Computed values

According to r²SCAN, 2H-YCuO2 in P63/mmc has an electronic permittivity of 4.64, an ionic permittivity of 5.69, a refractive index of 2.15, a birefringence of 0.156, a reflectance below the gap of 0.134 and an electronic polarisability of 8.01 Å³ per formula unit.
According to HSE06, Bi2Cu(SeO3)4 in P21/c, monoclinic has an electronic permittivity of 3.77, a refractive index of 1.94, a birefringence of 0.139, a reflectance below the gap of 0.102 and an electronic polarisability of 33.9 Å³ per formula unit.
At the r2SCAN+U and HSE06 level, AgCoInF6 in P-31c, trigonal shows an electronic permittivity of 2.30, an ionic permittivity of 3.68, a refractive index of 1.52, a birefringence of 0.051, a reflectance below the gap of 0.042 and an electronic polarisability of 9.54 Å³ per formula unit.
At the r2SCAN+U and HSE06 level, FePO4·2H2O in P21/c shows an electronic permittivity of 2.89, an ionic permittivity of 4.55, a refractive index of 1.70, a birefringence of 0.045, a reflectance below the gap of 0.067 and an electronic polarisability of 10.5 Å³ per formula unit. In the lab, FePO4·2H2O (P21/c) shows a refractive index of 1.725 (phosphosiderite, at 589 nm, single listed value) and a size of the birefringence of 0.046 (phosphosiderite, at 589 nm).
According to HSE06, LaZrO2N in Pnma has an electronic permittivity of 5.78, a refractive index of 2.40, a birefringence of 0.185, a reflectance below the gap of 0.170 and an electronic polarisability of 10.3 Å³ per formula unit.
According to r²SCAN, Tl3ThF7 in Cmcm, orthorhombic has an electronic permittivity of 3.42, an ionic permittivity of 20.2, a refractive index of 1.85, a birefringence of 0.050, a reflectance below the gap of 0.089 and an electronic polarisability of 20.9 Å³ per formula unit.
According to HSE06, KFeCl3 in Pnma has an electronic permittivity of 2.93, a refractive index of 1.71, a birefringence of 0.043, a reflectance below the gap of 0.069 and an electronic polarisability of 11.2 Å³ per formula unit.
At the r2SCAN+U and HSE06 level, pyr-FeF3 shows an electronic permittivity of 2.11, an ionic permittivity of 3.89, a refractive index of 1.45, a birefringence of 0.000, a reflectance below the gap of 0.034 and an electronic polarisability of 4.47 Å³ per formula unit. Measurements on FeF3 (rhombohedral, R-3c) find a refractive index of 1.54 (single crystal, at 525 nm).